Simulation summary

monoclinic HfO2, C incorporated on the O sublattice, on the O site with 3 Hf neighbours at a mean 2.08 Å, net spin 1 μB at charge +5 and 0 μB at charge +4 | DD-r²SCAN (remark: it has rearranged away from the named sites; one charge is never the lowest (negative U); one vibration describes it poorly; such values missed their lab check) | effective vibrational quantum ħΩ at charge +5 along the generalized coordinate Q between charge states +5 and +4: 38 meV | Huang–Rhys factor in charge state +4, starting from the geometry of charge state +5: 71 | effective vibrational quantum ħΩ at charge +4 along the generalized coordinate Q between charge states +5 and +4: 43 meV